{"compound": "Be7ZnSi8As4P12", "space_group": "P1", "method": "DFT-HSE06", "net magnetic moment [μB/atom]": 0.00}
{"compound": "cubic FeCo7", "space_group": "Fm-3m", "method": "DFT-r2SCAN", "net magnetic moment [μB/atom]": 1.94}
{"compound": "LaPd2Al3", "space_group": "P6/mmm", "method": "DFT-r2SCAN", "net magnetic moment [μB/atom]": 0.00}
{"compound": "tetragonal Hg4TeSeS2", "space_group": "I-4", "method": "r²SCAN+rVV10", "net magnetic moment [μB/atom]": 0.00}
{"compound": "triclinic GaAl7Te16O44", "space_group": "P1", "method": "r²SCANh", "net magnetic moment [μB/atom]": 0.00}
{"compound": "Hf2CSb", "space_group": "P63/mmc", "method": "DFT-r2SCAN", "net magnetic moment [μB/atom]": 0.00}
{"compound": "ScRh3Ga2", "space_group": "Cmmm", "method": "DFT-r2SCAN", "net magnetic moment [μB/atom]": 0.00}
{"compound": "tetragonal Ti2Ag", "space_group": "I4/mmm", "method": "DFT-PBEsol", "net magnetic moment [μB/atom]": 0.00}
{"compound": "orthorhombic LaAl", "space_group": "Cmcm", "method": "DFT-r2SCAN", "net magnetic moment [μB/atom]": 0.00}
{"compound": "orthorhombic Ag2BiO3", "space_group": "Pnn2", "method": "r²SCAN+rVV10", "net magnetic moment [μB/atom]": 0.00}
{"compound": "Li7NbO6", "space_group": "R3", "method": "DFT-HSE06", "net magnetic moment [μB/atom]": 0.00}
{"compound": "trigonal YMg2Rh3", "space_group": "P-3m1", "method": "DFT-r2SCAN", "net magnetic moment [μB/atom]": 0.00}
{"compound": "Zr5Ga3", "space_group": "P63/mcm", "method": "r²SCAN+rVV10", "net magnetic moment [μB/atom]": 0.15}
{"compound": "Y2CdS4 thiospinel", "method": "r²SCANh", "net magnetic moment [μB/atom]": 0.00}
{"compound": "orthorhombic Ba4Mn3O10", "space_group": "Cmce", "method": "r²SCAN+U", "net magnetic moment [μB/atom]": 0.00}
{"compound": "tetragonal LiY(SeO4)2", "space_group": "I-4", "method": "PBE0", "net magnetic moment [μB/atom]": 0.00}
{"compound": "rhombohedral Li3Sc5Te8", "space_group": "R-3m", "method": "DFT-r2SCAN", "net magnetic moment [μB/atom]": 0.00}
{"compound": "half-Heusler TaRhSn", "method": "DFT-r2SCAN", "net magnetic moment [μB/atom]": 0.00}
{"compound": "Hf4SiC2", "space_group": "Cmcm", "method": "r²SCAN+rVV10", "net magnetic moment [μB/atom]": 0.00}
{"compound": "tetragonal Ac5GeTe4", "space_group": "I4/m", "method": "r²SCAN+rVV10", "net magnetic moment [μB/atom]": 0.00}
{"compound": "V6Si5", "space_group": "Ibam", "method": "DFT-PBEsol", "net magnetic moment [μB/atom]": 0.00}
{"compound": "TaS", "space_group": "P63/mmc", "method": "r²SCAN+rVV10", "net magnetic moment [μB/atom]": 0.00}
{"compound": "tetragonal Cs2V4O9", "space_group": "I-42d", "method": "DFT-r2SCAN", "net magnetic moment [μB/atom]": 0.00}
{"compound": "Heusler ScCu2Ga", "space_group": "Fm-3m", "method": "DFT-PBEsol", "net magnetic moment [μB/atom]": 0.00}